First-principles data

PBEsol run on cubic EuB6 (Pm-3m, no. 221), point defect v_Eu (q = 0), 28-atom supercell, Eu-rich conditions finished: defect formation energy = 5.47 eV
LDA run on alpha-SnSe (Pnma), neutral Sn vacancy, 32-atom cell, Se-rich (remark: doubtful: it includes the strain energy of another functional's geometry) finished: defect formation energy = 1.09 eV
PET-MAD-S 1.6 (machine-learned potential) run on InGaTe2 (R-3m), neutral Ga-on-Te antisite, 28-atom cell, from the pure elements finished: defect formation energy = 0.83 eV
LDA run on trigonal Ga2AlN3 (P3m1, no. 156), point defect v_Al (q = 0), relative to the pure elements, supercell of 24 atoms (remark: doubtful: it includes the strain energy of another functional's geometry) finished: defect formation energy = 9.55 eV
PBEsol run on SiGe (Cm), neutral Ge-on-Si antisite (next to 3 Ge and 1 Si), under -2% of biaxial strain in the (11-20) plane ({110} on the underlying cubic axes), 32-atom cell, Ge-rich (remark: doubtful) finished: defect formation energy = 0.12 eV
rVV10 run on α-cristobalite SiO2 (P41212), neutral Si vacancy, 24-atom cell, Si-rich (remark: doubtful: it includes the strain energy of another functional's geometry) finished: defect formation energy = 15.31 eV
PBE+D3(BJ) run on rhombohedral Sb2Te3, point defect v_Te (q = 0) (6-fold site), 35-atom supercell, Sb-rich conditions finished: defect formation energy = 1.76 eV
PBE run on Si2GeN4 (P1), neutral N vacancy (site 6 of 16), 28-atom cell, from the pure elements finished: defect formation energy = 5.33 eV